First-principles data

Within HSE, monoclinic EuF7Hf (P21/m) is found to have a calculated lowest direct bandgap of 5.16 eV.
Within r²SCAN+rVV10, the (221) face of orthorhombic Cu2I3Rb (Cmcm) is found to have a γ_surf of 0.19 J m-2.
trigonal CF2N2Sr2 (P-3m1) was studied in HSE, where its calculated lowest direct bandgap equals 5.05 eV.
Within r²SCAN+U, orthorhombic Fe3Li5O8 (Cmc21) (remark: the magnetic order is undecided) is found to have a largest atomic magnetic moment of 3.93 μB, a magnetization of 0.00 T and a magnetic energy difference ΔE = E_other − EFM (lowest-energy other order) of -7 meV per magnetic atom.
Within derived from AFQMC on cohesion (with the RPA's size correction), monoclinic Mg4O5Zn (C2/m) is found to have an electron correlation contribution to the cohesive energy of 1.56 eV atom⁻¹.
MgZr3Fe8 (R3m) was studied in r²SCAN, where its r²SCAN-calculated μ_0M_s equals 0.96 T.
trigonal InSb2Se3 (P-3m1) was studied in r²SCAN+rVV10, where its E_f equals -0.38 eV atom⁻¹.
Within the Wannier-Mott model (on r²SCAN's masses and permittivity), orthorhombic BaSi2 (remark: by the Wannier-Mott model) is found to have a calculated exciton binding energy Eb accounted for in the optical band gap of 0.05 eV.
Within PBEsol+DMFT at 600 K, monoclinic BiIrO6Sr2 (C2/m) is found to have a smaller of the magnetic-ion shares of the valence and conduction band edge states in DMFT, taken as 0 when no gap exists or a wide band sets it of 0.00 %.
monoclinic Al3Fe3Mn2 (Cm) was studied in r²SCAN, where its volume equals 13.0 Å3/atom.
Within r²SCAN, monoclinic Hf3OZr (Cm) is found to have a bulk modulus K of 139 GPa.
Within PBEsol+DMFT at 600 K with a fixed double counting, paramagnetic, rhombohedral C3Mo2Zr2 (R-3m) (double counting: fixed, bands: pbesol, kelvin: 600) is found to have an Eg (DMFT, paramagnetic) of 0.0 eV, a DFT+DMFT mass enhancement factor of 1.10, a DMFT Sommerfeld coefficient Cel/T per formula unit of 9.1 mJ/(mol K²), a maximum persistent local magnetic moment along one axis in the paramagnetic state (DMFT) of 0.12 μB and a largest single-axis instantaneous local moment from dynamical mean-field theory of 1.76 μB.
rhombohedral In3O6V (R-3) was studied in r²SCANh, where its calculated energy band gap equals 1.19 eV.
hexagonal GaInO3 (P63/mmc) was studied in a photovoltaic cell's simulation (drift-diffusion, with HSE06's gap and AMSET on r²SCAN's bands), where its photovoltaic efficiency η under lamplight equals 0 %.
Within r²SCAN+U, PdCr2O6 (Pnnm) is found to have a largest atomic magnetic moment of 1.75 μB, a magnetization of 0.00 T and a magnetic energy difference ΔE = E_other − EFM (lowest-energy other order) of -3 meV per magnetic atom.
Within r²SCAN, tetragonal Pt2Si2Sm (P4/nmm) is found to have a density of 11.33 g/cc, an energy relative to competing phases of -85 meV per atom and a total density of states (TDOS) at EF of 0.45 per eV per atom.
Within r²SCAN, cubic O3Sc2 is found to have a density of 3.85 g/cc, an energy relative to competing phases of -898 meV per atom and an E_coh of 7.17 eV atom⁻¹. Experimentally, it has a density of 3.864 g/cm³ (body-centred cubic) and a cohesive energy of 7.07 eV per atom (heats of formation).
orthorhombic CHfZr (Imma) was studied in GGA-PBEsol, where its net magnetic moment μ equals 0.00 μB per atom.
Within r²SCAN+rVV10, monoclinic P4S9 (P21/c) is found to have an E_f of -0.21 eV atom⁻¹. Experimentally, it has a formation enthalpy of -292 kJ/mol (298 K).
tetragonal Co4Fe5 (I4/mmm) was studied in r²SCAN, where its net magnetic moment μ equals 2.39 μB per atom.
Within r²SCANh, cubic perovskite CaCsH3 is found to have an E_f of -0.52 eV atom⁻¹.
orthorhombic O8Si2V3 (Cmce) was studied in r²SCAN, where its net magnetic moment μ equals 0.00 μB per atom.
Within r²SCAN, tetragonal B2Ta3 (P4/mbm) is found to have a critical shear strain γc at peak stress of 25 % and a peak shear stress of the perfect crystal on (001) along the a axis of 39.2 GPa.
tetragonal Cl2HRb (I4/mcm) was studied in diffusion Monte Carlo on cohesion (with LDA's fixed nodes), where its cohesive energy E_coh from diffusion quantum Monte Carlo equals 2.90 eV atom⁻¹.